compound & symmetry & case & functional & remark & result \\
\hline
gaseous Pt(OAc)⁻ & - & singlet, rearranged, anion of: (acetato)platinum & ωB97X-D3(BJ) & - & Hirshfeld charge on Pt -0.38 e \\
one CH4 molecule on free-standing monolayer h-BN with a four-atom hole (one N and its three neighbours) whose 6 rim atoms are replaced by O & - & - & rev-vdW-DF2 on r2SCAN+rVV10 geometries & r2SCAN+rVV10 missed its lab check on the few such cases measured & E_ads (physisorption, negative = bound) -0.145 eV \\
(2×1) Si(100) with H on every dimer atom, one each & - & etch step (*Si)2(*SiH)Si(OH) + H2O(g) + H2O(g) → (*Si)2Si(OH)2 + *SiH2 + H2O(g) (H2O breaking the Si-Si dimer bond, with a second H2O as the proton's relay), 1.18 nm² cell & HSE06-D3(BJ)//r2SCAN+rVV10 & not checked against measurements & E_ads of both molecules together before reaction (negative if bound) -0.84 eV; reaction energy at infinite separation of both reactants and products -0.95 eV; energy of the adsorbed products relative to the separated reactants, before desorption -1.20 eV; product desorption energy 0.25 eV \\
Al2Y & Fd-3m & Y on Al's site & RPBE + dilute-defect thermodynamics & not checked against measurements & effective defect formation energy E_f,eff from the local Arrhenius slope of concentration at 300 °C, stoichiometric compound 1.74 eV; effective formation energy at 300 °C with 0.2 at.% excess Al 3.35 eV; effective formation energy at 300 °C with 0.2 at.% excess Y 0.00 eV \\
AlBr2⁺ + Cl + 2e⁻ channel in electron ionization of gaseous AlClBr2 & - & - & PBE0-D3(BJ)//ωB97X-D3(BJ) & not checked against measurements & thermochemical threshold E_th(0 K) 12.40 eV \\
Si2Cl6 adsorbed on bare amorphous InGaZnO4 & - & coverage 0.86 per nm², intact & ωB97M-V//r2SCAN+rVV10 & not checked against measurements; one small patch, and a learned potential made the glass; at best metastable, as a reacted form is lower in r2SCAN+rVV10 & adsorption energy (negative if bound) -2.13 eV \\
amorphous mixed oxide of indium, gallium and zinc in the atomic proportions 1:1:4 & - & In atom (bonded to 6 O at 2.15 to 2.63 Å), defect-free, quenched sample 2 & LAK on r2SCAN geometries & such values missed their lab check, which had only other elements; a learned potential made the glass & ¹¹⁵In NMR quadrupolar coupling parameter C_Q 59 MHz \\
BaNiSn3 & I4mm, no. 107 & r2SCAN structure & r²SCAN & - & Sharvin conductance per unit area through the (001) plane 0.293 ×10¹⁵ S/m²; Sharvin conductance per unit area through the (100) plane 0.403 ×10¹⁵ S/m²; Sharvin conductance per unit area through the (110) plane 0.395 ×10¹⁵ S/m²; Sharvin conductance per unit area through the (101) plane 0.399 ×10¹⁵ S/m²; Sharvin conductance per unit area through the (111) plane 0.395 ×10¹⁵ S/m² \\
bare (100) face of TiN & - & tricarbonyl(1,3-cyclohexadiene)ruthenium adsorbed on a full inhibitor layer of acetylacetone (enol) (bound by Hacac → C5H7O2* + ½ H2; 3.4 per nm²), 1.78 nm² cell, gas at 10 Pa & transition-state theory on rev-vdW-DF2//r2SCAN+rVV10 & not checked against measurements; its electronic state is in doubt; with estimated vibrations & log10 of the equilibrium fractional coverage by the intact molecule at 250 °C, ignoring reactions -10.6 \\
Ir & Fm-3m, no. 225 & bound vacancy–bromine pair, vacancies in equilibrium, under 1 bar each of HBr and H2, if no compound forms & PBEsol on rescaled r2SCAN geometries & not checked against measurements & common logarithm of the equilibrium Br-to-host atom ratio in solid solution at 100 °C -68.9; common logarithm of the equilibrium Br-to-host atom ratio in solid solution at 400 °C -39.8; common logarithm of the equilibrium Br-to-host atom ratio in solid solution at 800 °C -26.3 \\
amorphous mixed oxide of indium, gallium and zinc in the atomic proportions 3:1:2 & - & defect-free, quenched sample 5 & HSE06 ΔSCF on r2SCAN geometries & such values missed their lab check; a learned potential made the glass & shift of the mean ΔBE (O 1s − In 3d) from its value in crystalline In2O3 0.09 eV; avg. O 1s − Ga 2p BE separation shift (sample minus β-Ga2O3 crystal) -0.33 eV; shift of the mean ΔBE (O 1s − Zn 2p) from its value in crystalline ZnO -0.28 eV \\
clean C54-TiSi2(001) & - & N atom (bonded to 2 Si and 3 Ti of the surface) of reacted NF3 (split into N (on Si and Ti), F (on Si) and 2 × F (on Ti)), coverage 0.64 per nm² & r2SCAN ΔSCF on r2SCAN+rVV10 geometries & not checked against measurements; the thin slab distorts; the surface is metastable, as it has a lower form; other products may be lower & N 1s binding energy shift relative to N bonded to 3 F in gas-phase NF3, with the work function of the adsorbate-free surface added -12.96 eV; initial-state contribution to ΔCEBE(N 1s) w.r.t. N bonded to 3 F in an isolated NF3 molecule, with the work function φ of the adsorbate-free slab added -7.84 eV; relaxation contribution to the N 1s chemical shift relative to N bonded to 3 F in the free NF3 molecule, after addition of the adsorbate-free substrate's work function -5.12 eV \\